We ran r2SCAN+rVV10 on monoclinic Be2Cu2GeO5 (#11) and found that its total magnetic moment per atom is 0.0 Bohr magnetons per atom. We ran r2SCAN on tetragonal MnSrN2 (#129) and found that its total magnetic moment per atom is 0.0 Bohr magnetons per atom. When AlSeF7 (P1) is calculated with r2SCAN, the total magnetic moment per atom is 0.0 Bohr magnetons per atom. When praseodymium orthoferrite (FePrO3) is calculated with r2SCAN+U (remark: 4f moments left out), the total magnetic moment per atom is 0.0 Bohr magnetons per atom. We ran r2SCAN on triclinic IrOF4 (#2) and found that its total magnetic moment per atom is 0.0 Bohr magnetons per atom. When tetragonal Ni2Co3Fe5 (#123) is calculated with r2SCAN, the total magnetic moment per atom is 2.2 Bohr magnetons per atom. We ran r2SCAN+rVV10 on rhombohedral BiSbSe3 (#160) and found that its total magnetic moment per atom is 0.0 Bohr magnetons per atom. When cubic WV (#227) is calculated with r2SCAN, the total magnetic moment per atom is 0.0 Bohr magnetons per atom. When Ru2As (Pnma) is calculated with r2SCAN+rVV10, the total magnetic moment per atom is 0.0 Bohr magnetons per atom. When MgScN (P3m1) is calculated with r2SCAN, the total magnetic moment per atom is 0.0 Bohr magnetons per atom. We ran r2SCAN on Co2NiB (Pnma) and found that its total magnetic moment per atom is 0.8 Bohr magnetons per atom. We ran r2SCAN+rVV10 on orthorhombic Sr2ZnO6Se (#29) and found that its total magnetic moment per atom is 0.0 Bohr magnetons per atom. When orthorhombic PdCoSr (#74) is calculated with r2SCAN, the total magnetic moment per atom is 0.6 Bohr magnetons per atom. We ran r2SCAN on tetragonal MgBaPF (#129) and found that its total magnetic moment per atom is 0.0 Bohr magnetons per atom. When orthorhombic GaCo4Mn2 (#38) is calculated with r2SCAN, the total magnetic moment per atom is 1.7 Bohr magnetons per atom. When monoclinic Mg2Ge3O8 (#12) is calculated with r2SCAN, the total magnetic moment per atom is 0.0 Bohr magnetons per atom.